triclinic Pd3Na2O7 (P-1) | DFT (r2SCAN) | mean electron effective mass 2.80 m_e
K3Ag3MgBr8 (R-3m) | r2SCAN+rVV10 | mean electron effective mass 0.33 m_e
Y2TeSe2 (Immm) | r2SCAN+rVV10 | mean electron effective mass 0.42 m_e
triclinic PdK4As2S8 (P-1) | r2SCAN+rVV10 | mean electron effective mass 1.60 m_e
ε-FeO2H | r2SCAN+U | mean electron effective mass 3.90 m_e
monoclinic AlYSrSe4 (P2_1/m) | r2SCAN+rVV10 | mean electron effective mass 0.51 m_e
triclinic Mn3Fe2WP6O24 (P1) | r2SCAN+U | mean electron effective mass 12.00 m_e
tetragonal Ga2BaPo4 (I422) | r2SCAN+rVV10 | mean electron effective mass 0.20 m_e
monoclinic NpPb2Na3S6 (C2/m) | DFT (r2SCAN) | mean electron effective mass 5.10 m_e
monoclinic C10H16FeN6O2 (Cc) | r2SCAN+rVV10 | mean electron effective mass 5.40 m_e
monoclinic CdAsO2F (P2_1/m) | DFT (r2SCAN) | mean electron effective mass 0.96 m_e
CaHf4(PO4)6 (R-3) | DFT (r2SCAN) | mean electron effective mass 10.00 m_e
orthorhombic CuNa2P (Cmcm) | DFT (r2SCAN) | mean electron effective mass 0.28 m_e
tetragonal Ba4GeAs4 (P4_2/nmc) | r2SCAN+rVV10 | mean electron effective mass 0.63 m_e
trigonal MgHoCsCl6 (P312) | r2SCAN+rVV10 | mean electron effective mass 2.90 m_e
triclinic YNaGe2Br8 (P-1) | r2SCAN+rVV10 | mean electron effective mass 0.61 m_e
orthorhombic AlLiOS (Pmc2_1) | DFT (r2SCAN) | mean electron effective mass 0.41 m_e
monoclinic C2H10N2O8P2Zn2 (C2/c) | r2SCAN+rVV10 | mean electron effective mass 0.65 m_e
monoclinic PuKCl5 (C2/c) | r2SCAN+rVV10 | mean electron effective mass 22.00 m_e
rhombohedral RuBi2AgO6 (R3) | DFT (r2SCAN) | mean electron effective mass 2.60 m_e
orthorhombic VSbSe3 (Pnma) | r2SCAN+rVV10 | mean electron effective mass 1.40 m_e
C7H14Cl2N4O2Zn (P-1) | r2SCAN+rVV10 | mean electron effective mass 11.00 m_e
orthorhombic C10H6O4 (Fdd2) | r2SCAN+rVV10 | mean electron effective mass 6.40 m_e
triclinic Hf2CrNaF11 (P-1) | r2SCAN+U | mean electron effective mass 50.00 m_e
cubic ordered CdTe0.75Se0.25 (P-43m) | r2SCAN+rVV10 | mean electron effective mass 0.10 m_e
triclinic Na2Zn(SeO4)2·2H2O (P-1) | DFT (r2SCAN) | mean electron effective mass 0.51 m_e
monoclinic LiRbSO4 (P2_1/c) | DFT (r2SCAN) | mean electron effective mass 0.58 m_e
rhombohedral LiSbS2 (R-3) | DFT (r2SCAN) | mean electron effective mass 0.92 m_e
C12H44Cl12In2N6O4 (P-1) | r2SCAN+rVV10 | mean electron effective mass 1.50 m_e
CsPaB2O6 (Pmn21) | DFT (r2SCAN) | mean electron effective mass 37.00 m_e
monoclinic MoTl3Cl7 (Cm) | r2SCAN+U+rVV10 | mean electron effective mass 1.80 m_e
trigonal AcRb3Sb2O6 (P-3m1) | DFT (r2SCAN) | mean electron effective mass 0.99 m_e